Calculated properties

r2SCAN+U gives rhombohedral ZnMnCr<sub>2</sub>O<sub>6</sub> in R3, no. 146 (600 K) a lattice thermal conductivity (a) of 6.1 W/(m K), a lattice thermal conductivity (b) of 6.1 W/(m K) and a lattice thermal conductivity (c) of 5.5 W/(m K).